r2SCAN+rVV10 gives a Si atom (in C3H7Cl2Si; bonded to C and 2 Cl, and to O of the surface) of reacted Si(nPr)Cl3 (split into C3H7Cl2Si (on Hf and O) and Cl (on Hf)) on hydroxylated monoclinic HfO2(-111), with 2.3 terminal OH and 2.3 bridging OH per nm² (coverage 0.76 per nm²) (remark: other products may be lower) a bond distance R(Si–C) of 1.84 Å, a Si-Cl bond length (min) of 2.08 Å, a longest Si–Cl bond length of 2.12 Å, a Si–O(surf) bond length of 1.58 Å and a vertical distance above the highest heavy atom of the adsorbate-free surface of 1.4 Å.